Calculated properties

HSE06, on the structure from r2SCAN+U+rVV10, of the electrons alone, at long wavelengths predicts that Gd2W4O15 (space group P-1) has a refractive index of 1.928 and a birefringence of 0.101.

HSE06, on the structure from r2SCAN, of the electrons alone, at long wavelengths predicts that Sc2V3O8 (space group C2) has a refractive index of 2.295 and a birefringence of 0.764.